Computed values

PBE predicts that Cd3Hg2Zn2Te7 [R3m] (+2.25% biaxial strain in the (0001) plane, other dimensions held) has an average nearest-neighbor distance of 2.830 Å, a minimum first-shell coordination distance d_min of Zn of 2.694 Å and a maximum first-shell bond length around zinc of 2.826 Å.